First-principles data

According to DFT-HSE06, a regular As-As bond with an added N atom near the Al2O3/As-terminated In0.5Ga0.5As(001) interface (in the In0.5Ga0.5As, 1.2 Å away from interface 1 with Al2O3, top (001) face, arsenic termination) (remark: one site in one model; this method missed its lab check) has an A_iso(75As) of the atom with the highest spin population, q = 0 of 93.7 MHz.